First-principles data

organosilicate glass (SiCOH) in porous form (methyl:Si = 2:3, cell formula Si27C18O45H54), reaction Si-CH3 + H2 → Si-H + CH4 of one molecule with one Si-CH3 bond, attack on Si bonded to 3 O and 1 C, cleaving one typical 1.84 Å bond to C that carries 3 H and 1 Si, at 111°, 111° and 111° to that bond / r2SCAN on r2SCAN+rVV10 geometries (remark: not checked against measurements; the glass is a bond-switching model) / energy of the unreacted molecule adjacent to the bond vs. the isolated molecule and guest-free glass: -0.01 eV
amorphous SiCN:H dielectric whose H atomic fraction is 39% (represented by Si36N22C28H54), reaction Si-H + H2 → Si-H + H2 of one molecule with one Si-H bond, at one Si–H bond of length 1.46 Å chosen for an energetically low product, with nearest neighbours 1 H and 3 N for the attacked atom and 1 Si for the leaving atom / r2SCAN+rVV10 (remark: not checked against measurements; the glass is a bond-switching model) / energy of the unreacted molecule adjacent to the bond vs. the isolated molecule and guest-free glass: -0.02 eV